DFT results

## cubic NiIrSi (#216)
r²SCAN results
energy of formation: -0.58 eV per atom

## Zr6RuAl2 (P-62m)
r²SCAN results
energy of formation: -0.40 eV per atom

## triclinic Sr2Te7O16 (#1)
r²SCAN results
energy of formation: -1.43 eV per atom

## rhombohedral ordered ScSe0.5S0.5 (#160)
r²SCAN results
energy of formation: -1.98 eV per atom

## rhombohedral Sr2LaO3 (#166)
r2SCAN+rVV10 results
energy of formation: -3.00 eV per atom

## rhombohedral K4Zn7Sn6Sb10 (#160)
HSE06 results
energy of formation: -0.21 eV per atom

## La8BiP6S (Fm-3m)
r²SCAN results
energy of formation: -1.82 eV per atom

## LiRhPdSb (P4/nmm)
r²SCAN results
energy of formation: -0.60 eV per atom